Computed values

Formula  Symmetry  Method  Result
monoclinic MgZnMo<sub>2</sub>N<sub>4</sub>  Pm  r2SCAN  net magnetization 0.00 μ_B/atom
monoclinic CaIrO<sub>4</sub>  P2/c  HSE06  average volume per atom 12.9 Å3/atom
trigonal FePdF<sub>4</sub>  P-3  r²SCAN+U  formation energy from the elements -2.03 eV per atom
orthorhombic La<sub>2</sub>ScN<sub>3</sub>  Pmmn  r2SCAN  average volume per atom 16.3 Å3/atom